Computed values

| Crystal | Case | Functional | Remark | Adsorption energy before reaction (negative if bound) [eV] | Reaction energy (from the separated reactants to the separated products) [eV] | Reaction energy (from the separated reactants to the adsorbed products, before desorption) [eV] | Desorption energy of the gaseous product [eV] |
|---|---|---|---|---|---|---|---|
| fluorine-terminated silicon (111) with one Si-F bond per top-layer atom | etch step (*Si)3SiF + H2O(g) → (*Si)3Si(OH) + HF(g) (H2O replacing F), 1.15 nm² surface cell | RPBE//r2SCAN+rVV10 | not checked against measurements | 0.27 | 0.33 | 0.52 | -0.19 |